{"formula": "Rb2SnGeBr6", "sg": "P4/mmm", "xc": "PBEsol+D3", "enthalpy of formation [eV atom⁻¹]": -1.51}
{"formula": "PbCdZn2O4", "sg": "P4mm", "xc": "r²SCAN+rVV10", "remark": "doubtful: it includes the strain energy of another functional's geometry", "enthalpy of formation [eV atom⁻¹]": -1.13}
{"formula": "CaCO3", "sg": "P321", "xc": "LDA", "remark": "doubtful: it includes the strain energy of another functional's geometry", "enthalpy of formation [eV atom⁻¹]": -2.51, "expt.": "CaCO3 (trigonal, R-3c): formation enthalpy -1207 kJ/mol"}
{"formula": "In2ScYN4", "sg": "P1", "xc": "SevenNet-l3i5 (machine-learned potential)", "enthalpy of formation [eV atom⁻¹]": -0.77}
{"formula": "WVS3Se", "sg": "P3m1", "xc": "PBE", "remark": "doubtful: it includes the strain energy of another functional's geometry", "enthalpy of formation [eV atom⁻¹]": -0.83}
{"formula": "ZrSiCSn", "sg": "P3m1", "xc": "PBEsol", "enthalpy of formation [eV atom⁻¹]": 0.64}
{"formula": "PbGeSi4", "sg": "P3m1", "xc": "PET-MAD-S 1.6 (machine-learned potential)", "enthalpy of formation [eV atom⁻¹]": 0.21}
{"formula": "MoTiSi2", "sg": "Pmm2", "xc": "r2SCAN", "enthalpy of formation [eV atom⁻¹]": -0.36}
{"formula": "KTlBr2", "sg": "P-3m1", "xc": "PBE", "enthalpy of formation [eV atom⁻¹]": -1.37}
{"formula": "MoHfN2", "sg": "C2/m", "xc": "PBEsol", "enthalpy of formation [eV atom⁻¹]": -1.14}
{"formula": "SnMg3Se2Te2", "sg": "Pmmm", "xc": "MS2", "enthalpy of formation [eV atom⁻¹]": -0.84}
{"formula": "CdS", "sg": "P63/mmc", "xc": "PET-MAD-S 1.6 (machine-learned potential)", "enthalpy of formation [eV atom⁻¹]": -0.72, "expt.": "CdS (hexagonal, P63mc): formation enthalpy -0.839 eV/atom"}
{"formula": "Ti3HfO8", "sg": "Pmmm", "xc": "revPBE", "remark": "doubtful: it includes the strain energy of another functional's geometry", "enthalpy of formation [eV atom⁻¹]": -2.89}
{"formula": "Ta2O5", "sg": "Pmm2", "xc": "PBE", "enthalpy of formation [eV atom⁻¹]": -2.79, "expt.": "Ta2O5 (phase not stated): formation enthalpy -488.8 kcal/mol (298 K, combustion calorimetry)"}
{"formula": "ZrHfPb2O6", "sg": "I4mm", "xc": "r2SCAN", "remark": "doubtful: it includes the strain energy of another functional's geometry", "enthalpy of formation [eV atom⁻¹]": -2.80}
{"formula": "NbSi4C5", "sg": "P3m1", "xc": "r2SCAN", "enthalpy of formation [eV atom⁻¹]": -0.16}